{"compound": "CuAl₂Si₂O₇F₂", "space_group": "Pnma", "method": "r²SCAN", "√⟨u²⟩ per Cartesian component for Cu at 298 K [Å]": 0.072, "√⟨u²⟩ per Cartesian component for Al at 298 K [Å]": 0.059, "√⟨u²⟩ per Cartesian component for Si at 298 K [Å]": 0.055, "√⟨u²⟩ per Cartesian component for O at 298 K [Å]": 0.070, "√⟨u²⟩ per Cartesian component for F at 298 K [Å]": 0.082}
{"compound": "FeTi₄(PO₄)₆", "space_group": "P1̄", "method": "r2SCAN+U", "√⟨u²⟩ per Cartesian component for Fe at 298 K [Å]": 0.088, "√⟨u²⟩ per Cartesian component for Ti at 298 K [Å]": 0.067, "√⟨u²⟩ per Cartesian component for P at 298 K [Å]": 0.068, "√⟨u²⟩ per Cartesian component for O at 298 K [Å]": 0.100}
{"compound": "PtGaCrO₆", "space_group": "P4₂nm", "method": "r²SCAN", "√⟨u²⟩ per Cartesian component for Pt at 298 K [Å]": 0.045, "√⟨u²⟩ per Cartesian component for Ga at 298 K [Å]": 0.060, "√⟨u²⟩ per Cartesian component for Cr at 298 K [Å]": 0.054, "√⟨u²⟩ per Cartesian component for O at 298 K [Å]": 0.067}
{"compound": "Gd₄Hf₃O₁₂", "space_group": "P1̄", "method": "r²SCAN", "√⟨u²⟩ per Cartesian component for Gd at 298 K [Å]": 0.062, "√⟨u²⟩ per Cartesian component for Hf at 298 K [Å]": 0.058, "√⟨u²⟩ per Cartesian component for O at 298 K [Å]": 0.076}
{"compound": "MnRhAs", "space_group": "P6̄2m", "method": "r²SCAN", "√⟨u²⟩ per Cartesian component for Mn at 298 K [Å]": 0.096, "√⟨u²⟩ per Cartesian component for Rh at 298 K [Å]": 0.084, "√⟨u²⟩ per Cartesian component for As at 298 K [Å]": 0.079}
{"compound": "half-Heusler MgAgSb", "method": "r2SCAN+rVV10", "√⟨u²⟩ per Cartesian component for Mg at 298 K [Å]": 0.138, "√⟨u²⟩ per Cartesian component for Ag at 298 K [Å]": 0.133, "√⟨u²⟩ per Cartesian component for Sb at 298 K [Å]": 0.116}
{"compound": "cotunnite-type EuCl₂", "method": "r2SCAN+rVV10", "√⟨u²⟩ per Cartesian component for Eu at 298 K [Å]": 0.120, "√⟨u²⟩ per Cartesian component for Cl at 298 K [Å]": 0.124}
{"compound": "cotunnite HfO2", "space_group": "Pnma", "method": "r²SCAN", "√⟨u²⟩ per Cartesian component for Hf at 298 K [Å]": 0.054, "√⟨u²⟩ per Cartesian component for O at 298 K [Å]": 0.069}
{"compound": "cotunnite-type PbBr2", "space_group": "Pnma", "method": "r2SCAN+rVV10", "√⟨u²⟩ per Cartesian component for Pb at 298 K [Å]": 0.163, "√⟨u²⟩ per Cartesian component for Br at 298 K [Å]": 0.143}
{"compound": "ErAgPb", "space_group": "P6̄2m", "method": "r²SCAN", "√⟨u²⟩ per Cartesian component for Er at 298 K [Å]": 0.101, "√⟨u²⟩ per Cartesian component for Ag at 298 K [Å]": 0.135, "√⟨u²⟩ per Cartesian component for Pb at 298 K [Å]": 0.105}
{"compound": "CdAl₄O₇", "space_group": "C2/c", "method": "r²SCAN", "√⟨u²⟩ per Cartesian component for Cd at 298 K [Å]": 0.081, "√⟨u²⟩ per Cartesian component for Al at 298 K [Å]": 0.071, "√⟨u²⟩ per Cartesian component for O at 298 K [Å]": 0.086}
{"compound": "La2MgMnO6", "space_group": "R-3", "method": "r2SCAN+U", "√⟨u²⟩ per Cartesian component for La at 298 K [Å]": 0.075, "√⟨u²⟩ per Cartesian component for Mg at 298 K [Å]": 0.067, "√⟨u²⟩ per Cartesian component for Mn at 298 K [Å]": 0.056, "√⟨u²⟩ per Cartesian component for O at 298 K [Å]": 0.092}